With DFT (r2SCAN), we obtain for tantalum(V) oxybromide [P21/m] a shear modulus μ of 12 GPa and an E of 29 GPa.
Calculations on Y2PoO2 [I4/mmm] (temperature: 300) with Boltzmann equation in PET-MAD, on a structure that the potential relaxed and DFT didn't yield an average κ_L at 300 K (MLIP, BTE) of 10.90 W/m-K, a lattice thermal conductivity along the most conductive direction at 300 K from the Boltzmann transport equation with a machine-learned potential of 13.91 W/m-K, a κ_L along the lowest-κ direction at 300 K (MLIP, BTE) of 4.88 W/m-K, a MLIP-based Boltzmann-transport lattice thermal conductivity anisotropy (highest/lowest direction) at 300 K of 2.85, an average lattice thermal conductivity without isotope scattering at 300 K from the Boltzmann transport equation with a machine-learned interatomic potential of 10.91 W/m-K and a mean frequency-normalised phonon linewidth at 300 K from MLIP-based Boltzmann transport of 1.30 %.
With DFT (r2SCAN), we obtain for YTaIr2Sb2 [I-42d] a calculated energy band gap of 1.19 eV.
With DFT (r2SCAN), we obtain for the (110) surface of ZnBeS2 [Pmc21] an IP of 6.40 eV.
Calculations on Tl2Sc2TeSe3 [R3m] (temperature: 300) with Boltzmann equation in PET-MAD, on a structure that the potential relaxed and DFT didn't yield a coherence (tunnelling) conductivity normalised to total κ_L at 300 K (BTE, MLIP force constants) of 9.00 %, a 4ph share of the total scattering rate of heat-carrying phonons at 300 K (phonon BTE with an ML potential) of 18.0 %, a phonon mean free path at 50% cumulative lattice thermal conductivity at 300 K (BTE, machine-learning potential) of 4.2 nm, a κ_L along a at 300 K (MLIP, BTE) of 1.46 W/m-K, a lattice thermal conductivity along the b axis at 300 K from the Boltzmann transport equation with a machine-learning potential of 1.46 W/m-K and a c-axis phonon thermal conductivity κ_ph at T = 300 K (Boltzmann transport equation, MLFF) of 0.60 W/m-K.
With r2SCAN+rVV10, we obtain for the (010) surface of Se5S [C2/c] a surface energy per unit area of 0.16 J/m^2.
With DFT (r2SCAN), we obtain for Co2Al2Si [P-3m1] a calculated energy band gap of 0.00 eV.
With DFT (r2SCAN), we obtain for LiZrPdIn [F-43m] a D_calc of 7.69 g/cm³, an energy relative to the most stable decomposition products of -53 meV per atom and an E_coh of 4.08 eV atom⁻¹.